DFT results

rVV10 run on AsFCl2 (Cm) finished: shortest distance from Cl to its first shell of neighbours = 2.251 Å, longest distance from Cl to its first shell of neighbours = 2.251 Å